Calculated properties

Crystal & Case & Functional & Remark & Mg 2p3/2 core-level shift with respect to the substrate line [eV] \\
\hline
clean MgO(100) & surface Mg atom (bonded to 5 O, and to O of the adsorbate; 0.1 Å above the adsorbate-free surface's top heavy atom; one of 4 alike) beside intact adsorbed Ti(OiPr)4, surface concentration Γ = 0.57 nm⁻² & HSE06 ΔSCF on r²SCAN+rVV10 geometries & its lab check passed, but had no case like this & 0.66 \\